Cu4SiGeTe6 (Cm)
functional: DFT (PBEsol)
longitudinal speed of sound in a polycrystal: 3.916 km/s
transverse speed of sound in a polycrystal: 2.007 km/s
elastic Debye temperature: 226.6 K

CdMg₂Pd₃Zn₂ (Immm)
functional: DFT (PBEsol)
density of states within about 0.2 eV of the Fermi level: 0.280 states/eV per atom

In₂SY₂ (R3̄m)
functional: SevenNet-l3i5 (machine-learned potential)
energy of formation: -0.92 eV per atom

GaRuV (I4mm)
functional: DFT (r2SCAN)
computed band gap: 0.00 eV